DFT results

[DFT-r2SCAN] CrAgAl2 (space group Pm): net magnetic moment μ = 0.00 Bohr magnetons per atom
[r2SCAN+rVV10] InS (space group C2/m): density ρ = 4.58 g/cm^3, E_coh per atom = 3.49 eV/atom; vs measured: InS (Pnnm): density 5.18 g/cm³
[DFT-r2SCAN] Sr3N2 (space group Ia-3): net magnetic moment μ = 0.00 Bohr magnetons per atom
[DFT-r2SCAN] CrRu3Al2 (space group P-3m1) (remark: the magnetic order is undecided): maximum local moment m_max = 2.10 Bohr magnetons, saturation magnetic polarisation Js = 0.00 T, absolute value of the spin polarization at EF = 0.00 %, FM stabilisation energy against the most favourable competing order = -1 meV per magnetic atom
[DFT-r2SCAN] Be19SiN10S2 (space group P63/mmc): E_form = -0.92 eV/atom
[DFT-r2SCAN] MgHfIrAl (space group F-43m): V/N = 16.2 A^3/atom
[r2SCAN+rVV10] PtHfIrO6 (space group P21/c): maximum local moment m_max = 0.07 Bohr magnetons, saturation magnetic polarisation Js = 0.02 T, absolute value of the spin polarization at EF = 11 %
[r2SCAN+rVV10] NiAs2S4 (space group P-1): E_form = -0.23 eV/atom